Compound  Space group  System  Functional  Strain-induced change in total energy [meV atom⁻¹]  Direction-averaged in-plane stress σ$_{ip}$ (positive for tension) [GPa]
rhombohedral Bi  -  +1.5% biaxial strain in the (0001) plane  DFT (PBEsol)  3.375  1.108
Cs$_{4}$LiFeBr$_{8}$  #123  +1.5% biaxial strain in the (001) plane  PET-OMat-S (machine-learned potential)  0.965  0.197